ZrHf2C3 (space group P2_1/m) was studied in LDA (remark: doubtful: it includes the strain energy of another functional's geometry), where its energy relative to the P2/m order equals -0.217 meV/atom.